First-principles data

With hybrid DFT (HSE06), we obtain for MgSe2 (Pnnm) a calculated VBM–CBM gap of 2.08 eV.
Calculations on LaGe (Cmcm) with BEEF-vdW (remark: doubtful: it includes the strain energy of another functional's geometry) yield a ΔH_f of -0.83 eV/atom.
Calculations on TiVO4 (Pmc21) (+1.5% biaxial strain in the (001) plane) with BLYP yield a density of states within about 0.4 eV of the Fermi energy of 0.210 states/eV per atom, a spin polarisation near the Fermi level of 77.53 % and a highest spin magnetic moment among all atomic sites of 0.987 μB.
With rev-vdW-DF2, we obtain for SnGeS3 (P21/c) a ΔH_f of -0.50 eV/atom.
With hybrid DFT (HSE06), we obtain for In3Al4P4Bi3 (R3m) (on the lattice of In3Al4P4Sb3) a calculated VBM–CBM gap of 0.00 eV.
With DFT (r2SCAN), we obtain for Tl2SbBi (F-43m) a volume of 39.3 Å³/atom.
Calculations on Zr3Ti3Pb2 (P-6m2) with MACE-MPA-0 (machine-learned potential) yield a c11 of 107.0 GPa, a c12 of 157.9 GPa, a c13 of 76.75 GPa, a c33 of 205.4 GPa and a c44 of 28.23 GPa.
With r2SCAN+D3(BJ), we obtain for SiI3 (R-3) a calculated minimum direct energy gap of 3.236 eV.
Calculations on Ba2HgBi2 (Ibam) with DFT (r2SCAN) yield a volume of 40.3 Å³/atom.
With hybrid DFT (HSE06), we obtain for NbC (Immm) a density of states within about 0.4 eV of the Fermi energy of 0.293 states/eV per atom.
Calculations on Sn3S2Te4 (P3m1) (under uniaxial strain of +4.5% in the [11-20] direction, other dimensions fixed) with rev-vdW-DF2 yield a calculated VBM–CBM gap of 0.00 eV.
Calculations on TiO2 (P6_3/mmc) (at 6 gigapascals) with LAK yield a calculated minimum direct energy gap of 4.153 eV. In the lab, TiO2 (anatase, I41/amd) at ambient pressure shows a smallest direct gap of 3.5 eV.